Computed values

Q: What does rev-vdW-DF2 give for H–O bond cleavage in adsorbed OH on Mo(110), leaving H* and O*?
A: The O-H distance in the transition state (breaking bond) is 1.16 Å, the magnitude of the transition state's imaginary frequency (rigid slab) is 1055 cm-1, the net Bader charge on the adsorbate in the transition state is -0.86 e and the zero-point correction to the forward barrier is -0.18 eV.

Q: What does r²SCAN+rVV10 give for a freestanding HfO₂ membrane with (110) faces and 8 cation layers, derived from the polar oIII polymorph (Pca2_1) (c as polar axis, peroxo groups on both surfaces from 1 additional O per 36 Å² on each) (remark: not checked against measurements)?
A: The mean cation Bader charge in cation layer 1 (counted from the face with the higher vacuum level) is 2.60 e, the mean cation Bader charge in cation layer 2 (counted from the face with the higher vacuum level) is 2.64 e, the mean cation Bader charge in cation layer 3 (counted from the face with the higher vacuum level) is 2.67 e, the mean cation Bader charge in cation layer 4 (counted from the face with the higher vacuum level) is 2.66 e, the mean cation Bader charge in cation layer 5 (counted from the face with the higher vacuum level) is 2.66 e and the mean cation Bader charge in cation layer 6 (counted from the face with the higher vacuum level) is 2.66 e.

Q: What does ωB97M-V//ωB97X-D3(BJ) give for the gas-phase dissociative ionization e⁻ + SnMe(OH) → SnMe⁺ + OH + 2 e⁻ (remark: not checked against measurements)?
A: The thermochemical threshold energy at 0 K is 10.64 eV.

Q: What does BEEF-vdW on rescaled rev-vdW-DF2 geometries give for Sb in place of one Si atom 0.5 Å below the Si-terminated tetragonal WSi2(112) surface (remark: the same calculation in rev-vdW-DF2 missed its lab check on pure metals)?
A: The substitution energy (Sb taken from gaseous SbH3 minus 3/2 H2, Si returned to solid Si) is -1.36 eV and the segregation energy (from the like site 4.4 Å deep, negative if this site is favored) is -2.14 eV.

Q: What does ωB97M-V without VV10//ωB97X-D3(BJ) give for gaseous B(OH)3 (name: trihydroxyborane)?
A: The dipole moment is 0.01 D.

Task: estimate the transition-state theory on optB88-vdW//r²SCAN+rVV10 result for the reaction imidazole → N2C3H3* + H* (by N-H scission) on a-Al₂O₃ slab with 7.2 surface OH per nm² (1.11 nm² periodic slab, gas held at 10 Pa) (remark: r2SCAN+rVV10 missed its lab check on sticking probabilities; one patch of a glass that a learned potential made; the product can fall back, so it assumes a further step that takes 1 s; the product is barely a minimum; the slab has a lower form; with estimated vibrations).
Answer: log10 of the net rate per site in s⁻¹, ignoring competing reactions (150 °C) -22.4, log10 of the net rate per site in s⁻¹, ignoring competing reactions (250 °C) -18.4, log10 of the net rate per site in s⁻¹, ignoring competing reactions (350 °C) -16.8 and log10 of the net rate per site in s⁻¹, ignoring competing reactions (450 °C) -16.4

Task: estimate the r²SCAN ΔSCF on r²SCAN+rVV10 geometries result for a Si atom (in C2H7O3Si; bonded to 3 O, and to O of the surface) of the adsorbed product of the step O-Si(nPr)(OMe)2* + H2O → O-Si(OH)(OMe)2* + C3H8 (earlier: Si(nPr)(OMe)3 binds at O-H and loses OMe as MeOH) on α-cristobalite SiO₂(101) slab with single (Q3) silanols at a coverage of 4.9 nm⁻² (adsorbate coverage of 0.61 per nm²) (remark: its lab check passed, but had no case like this; the product may have lower forms).
Answer: core-level Si 2p3/2 binding energy (from the vacuum level of the adsorbate-free surface, calibrated to one measured line) 108.36 eV, core-level Si 2p3/2 binding-energy shift (relative to the substrate's own line) -0.29 eV, initial-state part of the Si 2p3/2 shift (relative to the substrate's own line) -0.45 eV and final-state (screening) part of the Si 2p3/2 shift (relative to the substrate's own line) 0.16 eV

Q: What does rev-vdW-DF2 give for the reaction CH3* → CH2* + H* on Si/Ti-terminated C54-TiSi2(131) (axes a < b < c) (remark: not checked against measurements)?
A: The reaction energy (each species adsorbed separately) is 0.02 eV.

Q: What does HISS give for H interstitial in amorphous In-Ga-Zn-O (In:Ga:Zn = 4:2:3) (remark: a learned potential made the glass; not checked against measurements)?
A: The standard deviation over sites of the transition level (+1/-1, counting only the hydride at -1) is 0.25 eV.

Task: estimate the r²SCAN-D4/SMD//B3LYP-D4 result for the breaking of the germanium–germanium bond in GeH₂(GeH₃)-GeH₃ (a molecular model of germanium) by the OH⁻ anion with the N(CH₃)₄⁺ cation in water (reactants plus 3 explicit H2O, preformed etchant complex conc. 1 M, direct non-adduct route) (remark: this method missed its lab check).
Answer: Gibbs energy of the reactant complex relative to the separated reactants (25 °C) 23.7 kJ/mol, Gibbs energy of the intermediate relative to the separated reactants (with the bond broken and a new group on the center, 25 °C) 81.0 kJ/mol, Gibbs energy of the second transition state relative to the separated reactants (H transfer, 25 °C) 89.3 kJ/mol and Gibbs energy of the product complex relative to the separated reactants (25 °C) 34.2 kJ/mol

Task: estimate the r²SCAN+rVV10 result for a free-standing rock-salt (Fm-3m) AlN(110) slab with 16 cation layers (adsorbate-free) (remark: not checked against measurements).
Answer: spacing between cation layers 1 and 2 (counted from the surface, mean of both faces) 1.202 Å, spacing between cation layers 2 and 3 (counted from the surface, mean of both faces) 1.552 Å, spacing between cation layers 3 and 4 (counted from the surface, mean of both faces) 1.375 Å, spacing between cation layers 4 and 5 (counted from the surface, mean of both faces) 1.449 Å, spacing between cation layers 5 and 6 (counted from the surface, mean of both faces) 1.415 Å and spacing between cation layers 6 and 7 (counted from the surface, mean of both faces) 1.430 Å

Q: What does r²SCAN + one-dimensional multiphonon theory with HSE06 coupling give for a vacancy of O in β-Ga2O3 [C2/m] (on the O site with 3 Ga neighbours at a mean 1.91 Å, net spin 0 μB at charge +2 and 1 μB at charge +1, in a metastable form at charge +2) (remark: one charge is never the lowest (negative U); one vibration describes it poorly; from an extrapolated curve; other routes probably dominate; near or past the s-wave limit, so it only shows fast capture; such values missed their lab check badly, and real capture can be far faster)?
A: The direct multiphonon capture cross-section at 300 K (electron capture at charge +2) is 1.1e-15 cm².

Q: What does DFT-HSE06 give for scandium substituting for magnesium in MgO (minimum-energy configuration at every charge state) (remark: the supercell may bias an open shell's anisotropy; not checked against measurements)?
A: The transition level above the valence band top at a hydrostatic volume change of -1.5% (+1/0) is 6.295 eV, the transition level above the valence band top at a hydrostatic volume change of +1.5% (+1/0) is 6.235 eV, the transition level above the valence band top at -2% biaxial strain in the (001) plane in the most favourable orientation (+1/0) is 6.246 eV, the transition level above the valence band top at +2% biaxial strain in the (001) plane in the most favourable orientation (+1/0) is 6.131 eV, the transition level above the valence band top at -1% strain under uniaxial stress along [110] in the most favourable orientation (+1/0) is 6.238 eV and the transition level above the valence band top at +1% strain under uniaxial stress along [110] in the most favourable orientation (+1/0) is 6.190 eV.

Q: What does r²SCAN-D4/SMD//B3LYP-D4 give for the aqueous cleavage of the Si-O bond of Si(OH)3-OCH3 (a cluster model of deposited SiO2) by HF with H3O⁺ (associative mechanism, 3 additional explicit waters, preformed etchant complex at 1 mol/L) (remark: this method missed its lab check)?
A: The Gibbs energy barrier at 25 °C (largest rise from the reactants or any minimum reached first) is 50.8 kJ/mol and the log10 of the Eyring rate per bond in s⁻¹ (25 °C, 1 mol/L of preassociated etchant) is 3.9.

Q: What does LAK on r²SCAN geometries give for an O atom (neighbours Zn at 1.93 Å (which has 4 O), In at 2.09 Å (5 O), In at 2.14 Å (6 O); 2.01 Å from the defect) at an O vacancy (charge +2; the missing O was bonded to 2 In and 2 Zn; nearest metals Zn at 1.8 Å, In at 2.3 Å, Zn at 2.9 Å, In at 2.9 Å and Zn at 3.2 Å) in amorphous 2:1:2 indium-gallium-zinc oxide (remark: such values missed their lab check; a learned potential made the glass)?
A: The quadrupole coupling C_Q of ¹⁷O is 5.72 MHz and the field-gradient asymmetry η is 0.21.

Task: estimate the HSE06 ΔSCF on r²SCAN+rVV10 geometries result for a Cl atom (in Cl3Hf; bonded to Hf; Cl-Hf 2.29 Å) of the adsorbed product of the step HfCl4 → HfCl3* + Cl* on bare Ge(100), with buckled dimers (p(2×2)) (coverage 0.78 per nm²) (remark: its lab check passed, but had no case like this; the product may have lower forms; less sure, as electrons probably drifted into a level that the hole pulls down).
Answer: core-level Cl 2p3/2 binding energy (from the vacuum level of the adsorbate-free surface, calibrated to one measured line) 203.97 eV

Task: estimate the r²SCAN+rVV10//rev-vdW-DF2 result for the reaction CHOH* → HCO* + H* on Al/Ni-terminated NiAl(110) (remark: the same calculation in rev-vdW-DF2 missed its lab check).
Answer: activation barrier from the adsorbed reactant 0.67 eV

Q: What does ωB97M-V without VV10//ωB97X-D3(BJ) give for gaseous IrF6 (name: iridium hexafluoride) (remark: not checked against measurements)?
A: The mean static electronic polarizability is 7.94 Å³.

Q: What does DFT-HSE06 give for arsenic substituting for silicon in Si₂ON₂ [#36]?
A: The distance from the As atom to its nearest neighbour, N (charge -4) is 1.95 Å and the displacement of the As atom from the lattice site (charge -4) is 1.28 Å.

Task: estimate the DFT-PBEsol result for BaTiO₃ perovskite with 1 Ba on Ti sites and 1 oxygen vacancy per 8 f.u. (lowest-energy configuration found, zero stress, space group Cm, pseudocubic axes with a ≤ b ≤ c) (remark: the same calculation in r2SCAN+rVV10 missed its lab check; the cell is polar, so this may be a frozen ferroelectric's response).
Answer: soft-mode frequency along a 61 cm-1, soft-mode frequency along b 61 cm-1, soft-mode frequency along c 61 cm-1, soft-mode share of the ionic permittivity along a 0.13, soft-mode share of the ionic permittivity along b 0.13 and soft-mode share of the ionic permittivity along c 0.11

Q: What does transition-state theory on optB88-vdW//r²SCAN+rVV10 give for MoCl5 adsorbed on a full inhibitor layer of butanal (bound by butanal → C4H7O* + ½ H2; 3.8 per nm²) on bare Ru(0001) (1.57 nm² cell, gas at 10 Pa) (remark: not checked against measurements; it binds more strongly between the inhibitors; the adsorbed precursor is ionized, so this holds only at about one per cell; with estimated vibrations)?
A: The log10 of the equilibrium fractional coverage by the intact molecule, ignoring reactions (400 °C) is -3.6.

Q: What does r²SCAN+rVV10 give for the etch step (*Si)(*SiH)2SiH + NH3(g) → (*Si)(*SiH)SiH(NH2) + *SiH2 (NH3 breaking the Si-Si chain bond) on hydrogen-terminated silicon (110) with one Si-H bond per top-layer atom (simulation cell of 1.25 nm²)?
A: The change in the cell's outward dipole (at the transition state, from the surface before the step) is 0.33 e Å, the Hirshfeld charge of the reacting N atom (at the transition state) is -0.17 e, the Hirshfeld charge of the reacting H atom (at the transition state) is 0.02 e and the change in the cell's outward dipole (with the products adsorbed, from the surface before the step) is 0.06 e Å.

Task: estimate the optB88-vdW//rev-vdW-DF2 result for the reaction cyclo[CH2CH2CHCHCH]* → CpH* + H* on Rh(111) (remark: not checked against measurements).
Answer: reaction energy (each species adsorbed separately) -0.33 eV

Q: What does DFT-r2SCAN give for an O atom (bonded to 3 In and 1 Zn; 2.71 Å from the defect) at an O vacancy (charge 0; the missing O was bonded to 4 In; nearest metals In at 1.7 Å, In at 1.8 Å, In at 2.5 Å, Zn at 2.9 Å and In at 2.9 Å) in amorphous ternary oxide containing indium and zinc in a mole ratio of 1 to 2 (remark: not checked against measurements; a learned potential made the glass; includes a lasting rearrangement of the glass; with the core hole its sign may differ)?
A: The initial-state O 1s binding-energy shift (relative to its element's mean in the defect-free film) is 0.05 eV and the initial-state O 1s binding-energy shift (relative to the same atom without the defect) is -0.14 eV.